Computed values

With RPBE, we obtain for Ru substituting for Al at the asymmetric 35.4° grain boundary (1 -4 1)/(-11 -4 5) (Σ27) in CsCl-type RuAl (lowest arrangement found, 7.06 antisite atoms per nm²) (remark: not checked against measurements) a segregation energy averaged over the antisite atoms (from a substitutional site in bulk RuAl, negative = favourable) of -0.67 eV.